DFT results

Formula	Symmetry	Method	Result	experimental value
Ca2Fe2TaN5	Pca21	r2SCAN meta-GGA	volume 14.0 Å³ per atom	-
triclinic BaFe2O3(OH)2·9H2O	P-1	r²SCAN+rVV10	calculated least direct gap 2.58 eV	-
CrFe3B3	Pnma	r2SCAN meta-GGA	bulk modulus 237 GPa	-
SrRu2O6	P-31m	r2SCAN meta-GGA	net moment 0.00 μB per atom	-
TaVS6	P-1	r2SCAN meta-GGA	largest atomic moment 0.66 μB; magnetisation 0.00 T; lead of parallel spins over the best other order -14 meV per magnetic atom	-
tetragonal Cu2CdSiS4	I-42m	HSE06 hybrid DFT	calculated least direct gap 2.35 eV	Cu2CdSiS4 (orthorhombic, Pmn21): band gap 2.45 eV
RuAl2Si	P21/c	r2SCAN meta-GGA	energy of formation -0.37 eV per atom	-
rhombohedral CdNiO2	R-3m	r²SCAN+U	volume 11.0 Å³ per atom	-